First-principles data

## ordered AlAs0.25P0.75 (space group P-43m, no. 215)
r2SCAN results
rigidity modulus: 49.9 GPa
Young's modulus (Y): 125 GPa

## Ti2TaPbC2 (space group P63/mmc), (0001) surface
r2SCAN results
surface energy: 1.2 J/m²

## lithium copper aluminum oxide (Li15CuAl16O32) (space group P3m1, no. 156)
HSE06 results
calculated VBM–CBM gap: 5.4 eV

## silver titanium tin sulfide (Ag12Ti5SnS18) (space group P21, no. 4)
HSE06 results
calculated VBM–CBM gap: 1.2 eV

## mercury tin arsenide (HgSn10As30) (space group R-3m, no. 166)
r2SCAN+rVV10 results
compression modulus: 38 GPa

## aluminum rhodium oxide (Al3RhO6) (space group Pc, no. 7)
r2SCAN results
calculated VBM–CBM gap: 2.4 eV

## brucite Mg(OH)2 (space group P-3m1, no. 164)
r2SCAN+rVV10 results
mass density: 2.47 g/cm^3
formation energy with respect to competing phases: -21 meV atom⁻¹
atomisation energy per atom: 4.35 eV/atom
experiment: density 2.4 g/cm³ (293 K), cohesive energy 2005.9 kJ/mol, or 4.1579 eV per atom (298 K)

## chalcopyrite AgInTe2
r2SCAN+rVV10 results
magnetic moment per atom: 0.0 μB per atom

## BiSb2AsO6 (space group P-1, no. 2)
r2SCAN results
compression modulus: 26 GPa

## magnesium beryllium sulfide (MgBe2S3) (space group Cc, no. 9), vanadium replacing beryllium
the study of a defect (r2SCAN, against HSE06's band edges) results
defect formation energy for a midgap Fermi level, minimized over the allowed atomic chemical potentials: 1.26 eV

## Cu29Se16 (space group Pm)
r2SCAN results
cell volume per atom: 17 Å3/atom

## Sc3TiRh4BiTe3 (space group P-43m, no. 215), (100)-oriented surface
r2SCAN+rVV10 results
remark: may be polar
surface energy: 1.6 J/m²

## GdHg15Be4AsSe19 (space group P1, no. 1)
r2SCAN+rVV10 results
cell volume per atom: 26 Å3/atom

## CuZn16Sn8Si8P31 (space group P1, no. 1)
r2SCAN results
calculated band-gap energy (incl. SOC): 0.59 eV

## lithium chromium oxide (Li2Cr2O7) (space group Fdd2, no. 43)
HSE06 results
calculated minimum direct energy gap: 3.67 eV

## LiPbB5O10 (space group P21/c, no. 14)
r2SCAN results
rigidity modulus: 55 GPa
Young's modulus (Y): 136 GPa

## barium tin oxide (Ba4SnO6) (space group R-3c, no. 167)
r2SCAN results
rigidity modulus: 39 GPa
Young's modulus (Y): 101 GPa

## MgNiAl2 intermetallic (space group P4/mmm, no. 123)
r2SCAN results
cell volume per atom: 15 Å3/atom

## CsMg2SbTe (space group P-3m1)
HSE06+D3 results
calculated minimum direct energy gap: 1.60 eV
calculated band-gap energy (incl. SOC): 1.35 eV
mass density: 4.21 g/cm^3
formation energy with respect to competing phases: 56 meV atom⁻¹

## Sr16Ti15PoO48 (space group P-1)
HSE06 results
E_f: -3.2 eV/atom

## Mg2TeS (space group I-42d)
r2SCAN results
compression modulus: 47 GPa

## thallium aluminum molybdenum oxide (TlAl3Mo3O11) (space group P63mc, no. 186), (10-10)-oriented surface
r2SCAN results
surface energy: 1.7 J/m²

## potassium zirconium selenide (KZr2Se4) (space group P21/m, no. 11)
r2SCAN+rVV10 results
magnetic moment per atom: 0.0 μB per atom

## Cu2HgSiTe3Se (space group Cm, no. 8), (11-1)-oriented surface
r2SCAN+rVV10 results
surface energy: 0.5 J/m²